Computed values

HSE06+D3(BJ) predicts that CBr2OS in P21/c has a calculated VBM–CBM gap of 3.8 eV. DD-RSH-CAM gives orthorhombic ZnSiN2 in Pna21 a calculated VBM–CBM gap of 5.5 eV. TASK gives sodium magnesium titanium sulfide (Na2MgTiS4) in I-42m a calculated VBM–CBM gap of 2.5 eV. r2SCAN predicts that the Sc-V-Al compound ScV2Al4 in I4/mmm (at 8 gigapascals) has a calculated VBM–CBM gap of 0.0 eV. As measured, WSi2 (hexagonal, P6222) has a band gap of 0.4 eV (film, thermal gap from intrinsic region above 800 K, metastable phase, sheet resistivity vs temperature). HSE06 predicts that hexagonal WSi2 in P6_222 has a calculated VBM–CBM gap of 0.4 eV. optB88-vdW predicts that Pb2 S3 Se1 Sn2 in Cmmm (+1% [001] uniaxial strain) has a calculated VBM–CBM gap of 0.0 eV. vdW-DF2 gives the Sc-Ni-Zn compound Sc3NiZn2 in P-3m1 (at 6 gigapascals) a calculated VBM–CBM gap of 0.0 eV. WC predicts that Hf3Sn in Pm-3m has a calculated VBM–CBM gap of 0.0 eV. HSE06 predicts that B1 N1 Pb1 Pd1 in P4/nmm has a calculated VBM–CBM gap of 0.0 eV. HSE06 predicts that LiTlTiF6 in P312 (+1.5% biaxial strain in the (0001) plane) has a calculated VBM–CBM gap of 5.1 eV. In experiments on ZrS2 (1T, P-3m1), the band gap is 1.68 eV. HSE06+D3(BJ) predicts that zirconium sulfide (ZrS2) in R-3m has a calculated VBM–CBM gap of 1.6 eV. PBEsol+SOC predicts that the Ni-Pt-Cu compound NiPt2Cu3 in Pmmm has a calculated VBM–CBM gap of 0.0 eV. HSE06 gives zirconium titanium aluminum antimonide (ZrTi5AlSb2) in Amm2 a calculated VBM–CBM gap of 0.0 eV. SG4 gives the Ni-Mo-Ag-Cu compound Ni2Mo2AgCu3 in P4mm a calculated VBM–CBM gap of 0.0 eV. HSE06 gives Na2TlNbO4 in I-42m (+2% biaxial strain in the (110) plane, other dimensions held) a calculated VBM–CBM gap of 4.6 eV. HSE06 gives Mg3 Pb4 S3 Se4 in R3m ([11-20]–[0001] shear strain: +3.38%) a calculated VBM–CBM gap of 0.7 eV.